{"compound": "Re hopping along the Ir/TiN coincidence interface (Ir(111) ∥ TiN(111), Ti-terminated)", "system": "16:13 lattice match, 13.9° rotation, strains of 0.8% and 0.8% in TiN", "method": "RPBE", "remark": "the same calculation in r2SCAN missed its lab check; an idealized interface; metastable, as the host can rebuild around the defect; not relaxed in its magnetic state", "vacancy-mediated migration barrier of substitutional Re on Ir sites along [-101], as an Re–vacancy pair [eV]": 3.22, "vacancy-mediated migration barrier of substitutional Re on Ir sites along [1-21], as an Re–vacancy pair [eV]": 3.22}